Calculated properties

We ran r²SCAN+rVV10 on a polar tetragonal (P4mm) BaTiO₃(001) slab between the (001) faces of two short-circuited iridium electrodes (16 cation planes thick, ending in TiO2 below and BaO above, fcc Ir strained to fit the film, abrupt single-domain model, polarized away from the top interface, planes counted from the interface that the polarization points away from) (remark: not checked against measurements) and found that its out-of-plane polar cation-anion offset in cation plane 1 is 0.41 Å, its out-of-plane polar cation-anion offset in cation plane 2 is 0.11 Å, its out-of-plane polar cation-anion offset in cation plane 3 is 0.13 Å, its out-of-plane polar cation-anion offset in cation plane 4 is 0.13 Å, its out-of-plane polar cation-anion offset in cation plane 5 is 0.11 Å and its out-of-plane polar cation-anion offset in cation plane 6 is 0.13 Å.